First-principles data

wurtzite-structure AlN with 4.17% of its cation sites occupied by Lu, stress-free, one quasi-random Al46Lu2N48 cell
functional: HSE06 on r²SCAN+rVV10 geometries
remark: this method missed its lab check
theoretical electronic band gap (counting any defect levels): 5.46 eV

Pt2Al (Pnma), r2SCAN structure, axes b < a < c
functional: HSE
ρλ along the a axis at constant λ: 26.2 ×10⁻¹⁶ Ω m²
b-axis ρ₀λ figure of merit in the constant-mean-free-path approximation: 14.6 ×10⁻¹⁶ Ω m²
ρ₀λ product along c (constant mean free path approximation): 12.7 ×10⁻¹⁶ Ω m²
ρλ product (constant mean free path, from the direction-averaged conductivity): 16.2 ×10⁻¹⁶ Ω m²

reaction Ru(chd)* + O* → Ru* + cyclo[CH(O)CH2CH2CHCHCH]* on Ru(0001), chd: 1,3-cyclohexadiene
functional: RPBE//rev-vdW-DF2
remark: this method puts whole depositions too far uphill
ΔE of reaction with adsorbates at infinite separation: 1.24 eV

HfO2 (polar orthorhombic, No. 29) doped with La on 6.25% of cation sites and F on 3.12% of anion sites, stress-free, one quasi-random Hf30La2O62F2 cell, uniform polarization reversal with the polar and spacer layers swapping roles
functional: r²SCAN+rVV10
remark: this method missed its lab check; real films switch at far lower fields
ideal coercive field from the steepest point of the switching energy profile, forward: 14.0 MV/cm
ideal coercive field from the steepest point of the switching energy profile, backward: 9.8 MV/cm

outward migration of oxygen at Rh(111), the most weakly bound atom of an adsorbed layer of 10.6 O atoms/nm² (6 per cell), with the others left on the surface, from its most stable site up to 2.15 Å deep to that on the surface
functional: RPBE on rescaled rev-vdW-DF2 geometries
remark: not checked against measurements; the saddle leads to a state with a displaced host atom
overall energy barrier without zero-point correction: 0.39 eV

Al2SiO5 in the amorphous state, reaction Si-O + H2O → Si-OH + H-O of one molecule with one Si-O bond, at one 1.61 Å bond picked as typical, with the attacked Si bonded to 4 O, and the leaving O to 2 Si at an angle of 144° to the bond
functional: rev-vdW-DF2 on r²SCAN+rVV10 geometries
remark: barely checked against measurements; a learned potential made the glass; other bonds change too; probably about 0.2 eV too low, to judge by coupled cluster on molecules; the search is unsure in glasses with a metal; the highest of 2 saddles; a higher saddle may lie on the way
ΔE‡ (relative to the separated gas molecule and glass): 1.16 eV

CoCl2 bulk phase (R-3m), etch reaction CoCl2(s) + HI(g) → CoClI(g) + HCl(g)
functional: HSE06-D3(BJ)//r²SCAN+rVV10
remark: only r2SCAN+rVV10 has a lab check's verdict
total reaction energy per atom removed: 2.15 eV

vacuum-separated HfO2 (-111) slab containing 2 cation layers and constructed from the monoclinic structure (space group P21/c), with 4 H2O taken up on each face per 44 Å² cell
functional: PBEsol on r²SCAN+rVV10 geometries
remark: not checked against measurements; some molecules are loosely bound and turn easily; sensitive to the arrangement of H
absolute difference in E_vac between the top and bottom surfaces: 0.00 eV

the reaction AlHF* → AlH* + F* on Al/Ir-terminated IrAl(110)
functional: optB88-vdW//rev-vdW-DF2
remark: the same calculation in rev-vdW-DF2 missed its lab check; a bond is so stretched that an adsorbate may be little more than its pieces
ETS − EIS, with the adsorbed reactant as initial state: 1.50 eV

O diffusion along the Σ13 (431)[-111] symmetric tilt grain boundary in bcc Mo
functional: RPBE
remark: the same calculation in r2SCAN missed its lab check
activation energy for diffusion along [-111] (including any defect formation energy): 0.72 eV
activation energy for diffusion along [2-57] (including any defect formation energy): 1.26 eV

Si3N4 (P63/m), β-Si3N4-type structure, in tension along [0001], other stresses relaxed
functional: GGA-PBEsol
remark: not checked against measurements
critical engineering strain εc at peak tensile stress: 22.5 %

W (Im-3m), single vacancy
functional: GGA-PBEsol
remark: the same calculation in r2SCAN missed its lab check on diffusion in compounds, but not in pure metals
migration energy: 1.72 eV
sum of the defect formation and migration energies: 5.13 eV

gaseous Y(tBu)Cl2⁺, doublet, cation of: (tert-butyl)dichloroyttrium
functional: ωB97X-D3(BJ)
zero-point vibrational energy (ZPVE): 3.288 eV

Ge (Fd-3m), Frank partial of interstitial type, Burgers vector 1/3⟨111⟩, line along ⟨110⟩, fault plane (111), core structure: 5/7 ring, with every atom fourfold, dipole array with cores 20 Å apart
functional: r²SCAN
remark: not checked against measurements; the cell has little or no gap, so it may not be converged
minimum Ge-Ge bond length in the core: 2.36 Å
upper limit of the germanium–germanium bond lengths at the core: 2.67 Å

the gas-phase dissociative electron attachment e⁻ + AlBr → Al + Br⁻
functional: r²SCAN-D4//ωB97X-D3(BJ)
remark: not checked against measurements
thermodynamic threshold (T = 0 K): 1.17 eV

amorphous In-Ga-Zn-O (In:Ga:Zn = 1:3:6), O atom (bonded to 1 Ga and 3 Zn; 3.02 Å from the defect) at an O vacancy holding one H (charge -1; as H on metal; the missing O was bonded to 1 In and 2 Zn; nearest metals Zn at 1.8 Å, In at 2.1 Å, Zn at 2.8 Å, Zn at 2.8 Å and Zn at 3.0 Å)
functional: r²SCAN
remark: such values missed their lab check; a learned potential made the glass; it may ionize in a larger cell; metals trap two of the electrons, and in HSE06 such forms are almost never as stable as charge +1
¹⁷O NMR quadrupolar coupling parameter C_Q: 0.81 MHz
EFG asymmetry parameter η: 0.27